Computed values

Ba4SrAu (P21/m, #11)
functional: DFT (r2SCAN)
ΔE_f: -0.26 eV atom⁻¹

BaBi4Cu3O12 (Im-3)
functional: r2SCAN+U
ΔE_f: -1.25 eV atom⁻¹